Simulation summary

DFT (r2SCAN) predicts that ZrFeSb [Pnma] has a largest atom-resolved magnetic moment of 2.21 μ_B, a magnetisation μ_0M of 0.00 T, an unsigned degree of spin polarisation at E_F of 0.0 % and a lowest energy among non-FM spin configurations, referenced to FM of -92 meV per magnetic atom.

PBEsol+DMFT at 600 K with a fixed double counting, paramagnetic gives Co3Te2Se2 [C2/m] (double counting: fixed, kelvin: 600) a paramagnetic DMFT band gap of 0.0 eV, a DMFT mass renormalization of 2.2, a Sommerfeld parameter γ per f.u. in dynamical mean-field theory (DMFT) of 32.0 mJ/(mol K²), a largest screened local moment along one axis from paramagnetic DMFT of 1.0 μ_B and a max. local √⟨m_z²⟩ (DMFT) of 1.64 μ_B.